Computed values

β-trisilicon tetranitride (P6<sub>3</sub>/m, No. 176), Al<sub>Si</sub>, charge 0, spin 1/2, about Cs symmetry, nucleus: Si with 4 N at 1.72 to 1.74 Å, 4.31 Å from the atom with the most spin, mean of 2 alike
functional: r2SCAN on HSE06 geometries
remark: the isotropic part lacks core polarization
isotropic ²⁹Si hyperfine coupling a: 1.58 MHz
axial ²⁹Si hyperfine coupling b (A∥ = a + 2b): -0.13 MHz

amorphous InGaZnO4 with 6.9 OH per nm², reaction O-H* + SiCl4 → O-SiCl3* + HCl (first ligand exchange), 1.16 nm² cell
functional: r2SCAN+rVV10
remark: one patch of a glass that a learned potential made
zero-point correction to the activation barrier (from the adsorbed state): -0.03 eV
zero-point correction to the transition-state energy (relative to the separated reactants): 0.02 eV
zero-point correction to the adsorption energy before reaction: 0.05 eV
zero-point correction to the reaction energy (from the separated reactants to the separated products): -0.09 eV

clean W(110) surface, reaction Mo(CO)6 → Mo(CO)5* + CO* at a full inhibitor layer of ethanethiol (bound by EtSH → C2H5S* + ½ H2; 6.1 per nm²), surface cell area 1.48 nm²
functional: r2SCAN+rVV10
remark: the inhibitors move aside, over an unknown barrier
Bader charge of the reacting W atom at the transition state: 0.24 e
Bader charge of the reacting Mo atom at the transition state: 1.42 e
Bader charge of the reacting C atom at the transition state: 0.81 e

decomposition of surface-bound Mo(C<sub>2</sub>H<sub>5</sub>)F<sub>3</sub> to surface-bound Mo(C<sub>2</sub>H<sub>5</sub>)F<sub>2</sub> and fluorine adatom on Mo(110)
functional: RPBE//rev-vdW-DF2
remark: the saddle has no imaginary mode on a rigid slab
activation barrier from the adsorbed reactant: 0.36 eV

antipolar orthorhombic (Pbca) Hf0.5Zr0.5O2 with Gd on 12.5% of the cation sites, Ti on 6.25% of the cation sites and compensating vacancies on 3.12% of the O sites, stress-free, one quasi-random Hf13Zr13Gd4Ti2O62 cell
functional: r²SCAN
remark: not checked against measurements
shortest edge of the pseudocubic cell: 5.074 Å
middle edge of the pseudocubic cell: 5.136 Å
longest edge of the pseudocubic cell: 5.265 Å

amorphous-phase Y<sub>2</sub>Si<sub>2</sub>O<sub>7</sub>, reaction Y-O + H2O → Y-OH + H-O of one molecule with one Y-O bond, for one 2.32 Å bond chosen for a low-energy transition state, attacked Y bonded to 8 O, leaving O bonded to 1 Si and 2 Y at 100° and 163° to that bond
functional: transition-state theory on r2SCAN+rVV10
remark: not checked against measurements; a learned potential made the glass; other bonds change too; the search is unsure in glasses with a metal; the attacked bond doesn't fully break; no tunnelling or back reaction
log10 of the rate constant in s⁻¹ (once the molecule is beside the bond, 400 °C): 8.9
log10 of the rate per bond in s⁻¹ (in equilibrium with the gas at 1 bar, 400 °C): 8.9
log10 of the rate constant in s⁻¹ (once the molecule is beside the bond, 900 °C): 10.6
log10 of the rate per bond in s⁻¹ (in equilibrium with the gas at 1 bar, 900 °C): 9.2

single Ni atom adsorbed on suspended single-layer black phosphorus
functional: HSE
remark: the carrier is lower when delocalised; the same atoms are lower as another defect; such values missed their lab check
transition level above valence band (0/-1): 1.95 eV
transition level below conduction band (0/-1): -0.35 eV
transition level relative to the vacuum level (0/-1): -3.51 eV

gas-phase dissociation ZnEt(CF3) → ZnEt + CF3
functional: PBE0-D3(BJ)//ωB97X-D3(BJ)
remark: not checked against measurements
bond dissociation energy at 0 K: 2.96 eV